DFT results

4H-SiC, Ti(i) center, 4H polytype, charge +3, spin 1/2, about Cs symmetry, nucleus: C with 4 Si at 1.91 to 2.13 Å and 1 Ti at 1.96 Å, 1.96 Å from the atom with the most spin; r2SCAN on HSE06 geometries (remark: a mean over unlike nuclei or directions; in a test radical the isotropic part was over 25% off the all-electron value); isotropic ¹³C hyperfine coupling a: -2.60 MHz; axial ¹³C hyperfine coupling b (A∥ = a + 2b): -2.26 MHz